Within r2SCAN+rVV10, the reaction [C8H20NSi]* + Ru(EtCp)2 → EtCp* + [C8H20NSi]Ru(EtCp)* (Ru(EtCp)2 = bis(ethylcyclopentadienyl)ruthenium) at a full inhibitor layer of butyl(dimethylamino)dimethylsilane (bound by SiMe2(nBu)(NMe2) → SiC8H20N* + ½ H2; 1.3 per nm²) on bare Cu(111) (1.48 nm² cell) (remark: not checked against measurements; an unconfirmed saddle) is found to have a transition-state level, with the zero of energy at the separated reactants of 1.96 eV and a barrier height measured from the adsorbed state of 2.86 eV. Within r2SCAN+rVV10, the reaction Ru(tmm)(CO)3 → Ru(tmm)(CO)2* + CO (Ru(tmm)(CO)3 = tricarbonyl(trimethylenemethane)ruthenium) on aminated m-HfO₂(001) (3.8 μ-NH₂ and 3.8 μ-OH per nm²) (cell footprint 1.06 nm²) (remark: this method missed its lab check on barriers; a lower path may exist; the slab has a lower form) is found to have a transition-state level, with the zero of energy at the separated reactants of 0.98 eV. The reaction MoO2Br2 → MoOBr2* + O* at a full inhibitor layer of butanethiol (bound by BuSH → C4H9S* + ½ H2; 5.9 per nm²) on clean (110) surface of molybdenum (cell footprint 1.54 nm²) was studied in r2SCAN+rVV10 (remark: not checked against measurements; from a constrained structure, not a true saddle; the inhibitors move aside, over an unknown barrier; the top may be a constrained point on the way into the layer), where its transition-state level, with the zero of energy at the separated reactants equals 1.44 eV and its shift of the transition-state energy by the inhibitor, inhibited less uninhibited surface, each at its best site equals 7.01 eV. Within r2SCAN+rVV10, the reaction N-H* + Ru(PhEt)(Et-chd) → N-Ru(PhEt)(Et-chd·H)* (Ru(PhEt)(Et-chd) = (1-ethyl-1,4-cyclohexadiene)(ethylbenzene)ruthenium) on amorphous Si₃N₄ bearing 4.3 fluorine atoms and 4.3 NH groups per square nanometer (cell footprint 1.16 nm²) (remark: this method missed its lab check on barriers; a lower path may exist; its edge-sharing tetrahedra may be unusually reactive; one patch of a glass that a learned potential made; the saddle may be that of another motion; the slab has a lower form) is found to have a transition-state level, with the zero of energy at the separated reactants of 0.73 eV. The reaction [C7H5O2]* + MoCl5 → Cl* + [C7H5O2]MoCl4* at a full inhibitor layer of benzoic acid (bound by PhCOOH + OH* → C7H5O2* + H2O; 4.5 per nm²), less one molecule per cell, on amorphous Al2O3 with 7.2 OH per nm² (1.11 nm² cell) was studied in rev-vdW-DF2//r2SCAN+rVV10 (remark: not checked against measurements; from a constrained structure, not a true saddle; one patch of a glass that a learned potential made; the slab has a lower form), where its transition-state level, with the zero of energy at the separated reactants equals 1.49 eV and its barrier height measured from the adsorbed state equals 2.18 eV. The reaction HfCl4 → HfCl3* + Cl* at a full inhibitor layer of (dimethylamino)trimethylsilane (bound by SiMe3(NMe2) → SiC5H14N* + ½ H2; 2.0 per nm²), less one molecule per cell, on bare Rh(111) (0.99 nm² cell) was studied in r2SCAN+rVV10 (remark: not checked against measurements; r2SCAN+rVV10's magnetism here may be an artefact), where its transition-state level, with the zero of energy at the separated reactants equals -2.20 eV, its barrier height measured from the adsorbed state equals 0.27 eV, its shift of the transition-state energy by the inhibitor, inhibited less uninhibited surface, each at its best site equals 0.27 eV and its ΔE_rxn (separated reactants → adsorbed products) equals -2.78 eV. The reaction MoO2Cl2 → MoO2Cl* + Cl* at a full inhibitor layer of pyridine (bound by pyridine → C5H4N* + ½ H2; 4.2 per nm²) on bare Pt(111) (1.67 nm² cell) was studied in optB88-vdW//r2SCAN+rVV10 (remark: not checked against measurements; from a constrained structure, not a true saddle; the inhibitors move aside, over an unknown barrier; the top may be a constrained point on the way into the layer), where its transition-state level, with the zero of energy at the separated reactants equals -0.09 eV and its shift of the transition-state energy by the inhibitor, inhibited less uninhibited surface, each at its best site equals 1.02 eV. The reaction O-H* + Ta(NtBu)(NMe2)3 → O-Ta(NtBu)(NMe2)2* + HNMe2 (Ta(NtBu)(NMe2)3 = (tert-butylimido)tris(dimethylamido)tantalum) at a full inhibitor layer of (dimethylamino)trimethylsilane (bound by SiMe3(NMe2) + H* → SiC3H9* + C2H7N; 2.8 per nm²) on amorphous SiO₂ with 4.1×10¹⁴ OH/cm² (cell footprint 1.45 nm²) was studied in ωB97M-V//r2SCAN+rVV10 (remark: not checked against measurements; from a constrained structure, not a true saddle; one patch of a glass that a learned potential made; the slab has a lower form), where its transition-state level, with the zero of energy at the separated reactants equals 1.01 eV, its barrier height measured from the adsorbed state equals 1.80 eV and its shift of the transition-state energy by the inhibitor, inhibited less uninhibited surface, each at its best site equals 2.26 eV. The reaction MoCl5 → MoCl4* + Cl* at a full inhibitor layer of (dimethylamino)trimethylsilane (bound by SiMe3(NMe2) → SiC5H14N* + H*; 2.7 per nm²) on unpassivated (111)-oriented CoSi₂ with a terminal Si-Co-Si trilayer (cell footprint 1.10 nm²) was studied in r2SCAN+rVV10 (remark: not checked against measurements; includes a rearrangement of the surface; other bonds change too; the inhibitors move aside, over an unknown barrier; the top may be a constrained point on the way into the layer), where its transition-state level, with the zero of energy at the separated reactants equals -1.32 eV and its shift of the transition-state energy by the inhibitor, inhibited less uninhibited surface, each at its best site equals 1.94 eV. Within rev-vdW-DF2//r2SCAN+rVV10, the reaction O-H* + MoCl5 → O-MoCl4* + HCl at a full inhibitor layer of (dimethylamino)trimethylsilane (bound by SiMe3(NMe2) + H* → SiC3H9* + C2H7N; 2.7 per nm²), less one molecule per cell, on amorphous MoO3 with 4.1 OH per nm² (a model of molybdenum's native oxide) (1.46 nm² cell) (remark: not checked against measurements; from a constrained structure, not a true saddle; one patch of a glass that a learned potential made; the products lie above the transition state) is found to have a transition-state level, with the zero of energy at the separated reactants of -0.39 eV and a shift of the transition-state energy by the inhibitor, inhibited less uninhibited surface, each at its best site of -0.18 eV. Within r2SCAN+rVV10, the reaction Hf(MeCp)2Me2 → Hf(MeCp)Me2* + MeCp* (Hf(MeCp)2Me2 = dimethylbis(methylcyclopentadienyl)hafnium) at a full inhibitor layer of butanethiol (bound by BuSH → C4H9S* + ½ H2; 6.1 per nm²), less one molecule per cell, on clean (110) surface of tungsten (cell footprint 1.48 nm²) (remark: not checked against measurements; from a constrained structure, not a true saddle; the inhibitors move aside, over an unknown barrier; the reference layer relaxed to a lower form) is found to have a transition-state level, with the zero of energy at the separated reactants of 5.86 eV and a barrier height measured from the adsorbed state of 6.51 eV. The reaction InMe3 → C3H8In* + H* (by C-H scission, on the surface's metal atoms; InMe3 = trimethylindium) at a full inhibitor layer of butanethiol (bound by BuSH → C4H9S* + ½ H2; 5.6 per nm²), less one molecule per cell, on TiN(100) (clean surface) (cell footprint 1.78 nm²) was studied in r2SCAN+rVV10 (remark: not checked against measurements; from a constrained structure, not a true saddle; the reference layer relaxed to a lower form), where its transition-state level, with the zero of energy at the separated reactants equals 2.06 eV and its shift of the transition-state energy by the inhibitor, inhibited less uninhibited surface, each at its best site equals 1.73 eV.